DFT results

Within harmonic transition-state theory on optB88-vdW//rev-vdW-DF2, the reaction Ru(EtCp)2* + O* → Ru(cyclo[C(CH2CH2)CHCHCHCH])(EtCp)* + OH* on Ru(10-11) (remark: the same calculation in rev-vdW-DF2 missed its lab check on barriers) is found to have a common logarithm of the rate constant of the forward reaction in s⁻¹ per site, at 200 °C and unit coverages of -3.8, a common logarithm of the rate constant of the forward reaction in s⁻¹ per site, at 300 °C and unit coverages of -1.0, a common logarithm of the rate constant of the forward reaction in s⁻¹ per site, at 400 °C and unit coverages of 0.9 and a base-10 logarithm of the per-site reverse rate constant in s⁻¹ at 300 °C and unit coverages of -16.7.
Within harmonic transition-state theory on r2SCAN+rVV10//rev-vdW-DF2, cyclo[CCH(O)CHCHCHCH]* + O* → cyclo[CCH(O)CCHCHCH]* + OH* on Mo(111) (remark: the same calculation in rev-vdW-DF2 missed its lab check on barriers) is found to have a common logarithm of the rate constant of the forward reaction in s⁻¹ per site, at 200 °C and unit coverages of -3.1, a common logarithm of the rate constant of the forward reaction in s⁻¹ per site, at 300 °C and unit coverages of -0.2, a common logarithm of the rate constant of the forward reaction in s⁻¹ per site, at 400 °C and unit coverages of 1.9 and a base-10 logarithm of the per-site reverse rate constant in s⁻¹ at 300 °C and unit coverages of 3.4.